1. Ra<sub>2</sub>V<sub>3</sub>HP<sub>6</sub>O<sub>22</sub> in P-1, triclinic: r2SCAN+U mean Bader charge on radium atoms 1.74 e, mean Bader charge on vanadium atoms 2.07 e, mean Bader charge on hydrogen atoms 0.66 e, mean Bader charge on phosphorus atoms 3.89 e, mean Bader charge on oxygen atoms -1.53 e
2. Mg<sub>2</sub>Ag<sub>5</sub>Al in Pbam, orthorhombic: r²SCAN mean Bader charge on magnesium atoms 1.58 e, mean Bader charge on silver atoms -0.83 e, mean Bader charge on aluminum atoms 0.98 e
3. W<sub>2</sub>MoTe<sub>2</sub>Se<sub>4</sub> in P3m1, trigonal: r2SCAN+rVV10 mean Bader charge on tungsten atoms 0.93 e, mean Bader charge on molybdenum atoms 1.09 e, mean Bader charge on tellurium atoms -0.32 e, mean Bader charge on selenium atoms -0.58 e
4. Ce2Re2Si2C in C2/m: r²SCAN mean Bader charge on cerium atoms 1.51 e, mean Bader charge on rhenium atoms -0.37 e, mean Bader charge on silicon atoms -0.44 e, mean Bader charge on carbon atoms -1.41 e